amorphous HfO2 with 6.7 OH per nm², diethylzinc adsorbed on a full inhibitor layer of (dimethylamino)trimethylsilane (bound by SiMe3(NMe2) + H* → SiC3H9* + C2H7N; 2.5 per nm²), 1.19 nm² cell
functional: transition-state theory on optB88-vdW//r²SCAN+rVV10
remark: not checked against measurements; one patch of a glass that a learned potential made; with estimated vibrations
Arrhenius activation energy for molecular desorption (250 °C): 0.60 eV
decadic logarithm of the molecular desorption rate constant in s⁻¹ at 150 °C: 9.8
decadic logarithm of the molecular desorption rate constant in s⁻¹ at 250 °C: 11.2
decadic logarithm of the molecular desorption rate constant in s⁻¹ at 350 °C: 12.1